{"compound": "alpha-cristobalite germanium(IV) oxide", "system": "Cu on the Ge site (Cu_Ge), substituted fraction x = 1/8", "method": "r2SCAN", "net spin moment of the cell [μB]": 3, "largest spin moment on one atom [μB]": 1.109}
{"compound": "orthorhombic ScNiNO", "space_group": "Pmmm, No. 47", "system": "neutral H interstitial defect (H_i), periodic cell with 32 atoms", "method": "HSE06", "net spin moment of the cell [μB]": 0.942, "largest spin moment on one atom [μB]": 1.651}
{"compound": "rhombohedral In7NAs6", "space_group": "R3m, No. 160", "system": "neutral In vacancy (V_In) (site 2 of 7), periodic cell with 42 atoms", "method": "TM", "remark": "doubtful: the moment doesn't fit the electron count, so bands are partly filled on this k-mesh", "net spin moment of the cell [μB]": 2.728, "largest spin moment on one atom [μB]": 0.496}
{"compound": "monoclinic Li3LaAt6", "space_group": "C2, No. 5", "system": "neutral Li vacancy (V_Li) (site 2 of 3), periodic cell with 30 atoms", "method": "r2SCAN", "net spin moment of the cell [μB]": 0.996, "largest spin moment on one atom [μB]": 0.137}
{"compound": "In8P3As5", "space_group": "R3m", "system": "neutral As vacancy (site 5 of 5), 48-atom cell", "method": "LAK", "remark": "doubtful", "net spin moment of the cell [μB]": 0.333, "largest spin moment on one atom [μB]": 0.079}
{"compound": "monoclinic Sr3Al2P4", "space_group": "C2/c, No. 15", "system": "Ti on the Al site (Ti_Al), Ti doping level: 12.5%", "method": "BLYP", "net spin moment of the cell [μB]": 1, "largest spin moment on one atom [μB]": 0.577}
{"compound": "Mg2CdZnS4", "space_group": "P3m1", "system": "neutral Zn vacancy (site 2 of 2), 48-atom cell", "method": "PBEsol", "remark": "doubtful: the moment doesn't fit the electron count, so bands are partly filled on this k-mesh", "net spin moment of the cell [μB]": 1.75, "largest spin moment on one atom [μB]": 0.284}
{"compound": "lakargiite (calcium zirconium trioxide)", "system": "Ta on the Ca site (Ta_Ca), Ta doping level: 12.5%", "method": "PBEsol", "net spin moment of the cell [μB]": 1, "largest spin moment on one atom [μB]": 0.298}
{"compound": "hexagonal SrTa4O11", "space_group": "P6322, No. 182", "system": "C on the O site (C_O) (site 3 of 3), substituted fraction x = 1/22", "method": "r2SCAN", "net spin moment of the cell [μB]": 2, "largest spin moment on one atom [μB]": 1.123}
{"compound": "CaFeGaO4", "space_group": "Cmcm", "system": "neutral Li interstitial, 28-atom cell", "method": "PBEsol", "remark": "doubtful", "net spin moment of the cell [μB]": 0.075, "largest spin moment on one atom [μB]": 3.569}
{"compound": "tetragonal ordered Mg0.5Cd0.25Zn0.25O", "space_group": "P4/mmm, No. 123", "system": "neutral Mg vacancy (V_Mg) (site 2 of 2), periodic cell with 32 atoms", "method": "MS0", "remark": "doubtful: the moment doesn't fit the electron count, so bands are partly filled on this k-mesh", "net spin moment of the cell [μB]": 1.13, "largest spin moment on one atom [μB]": 0.122}
{"compound": "rhombohedral MnCr2GeSe6", "space_group": "R3, No. 146", "system": "neutral Xe interstitial defect (Xe_i), periodic cell with 30 atoms", "method": "HSE06", "net spin moment of the cell [μB]": 29.72, "largest spin moment on one atom [μB]": 4.392}
{"compound": "triclinic Na2BSO4F3", "space_group": "P-1, No. 2", "system": "Pb on the Na site (Pb_Na) (next to 3 F and 3 O), substituted fraction x = 1/8", "method": "PBEsol", "net spin moment of the cell [μB]": 1, "largest spin moment on one atom [μB]": 0.245}
{"compound": "orthorhombic B3N2P", "space_group": "C222, No. 21", "system": "O on the N site (O_N) (site 3 of 3), substituted fraction x = 1/8", "method": "r2SCAN+D4", "net spin moment of the cell [μB]": 1, "largest spin moment on one atom [μB]": 0.125}
{"compound": "cubic Mn6FeGaN2", "space_group": "Fm-3m, No. 225", "system": "neutral Ga antisite on the Fe site (Ga_Fe), periodic cell with 40 atoms", "method": "HSE12", "net spin moment of the cell [μB]": 98.04, "largest spin moment on one atom [μB]": 3.635}
{"compound": "trigonal ordered Ga0.75Al0.25As0.125Sb0.875", "space_group": "P3m1, No. 156", "system": "neutral As antisite on the Al site (As_Al) (site 1 of 2), periodic cell with 48 atoms", "method": "r2SCAN+D3(BJ)-ATM", "remark": "doubtful", "net spin moment of the cell [μB]": 0.214, "largest spin moment on one atom [μB]": 0.029}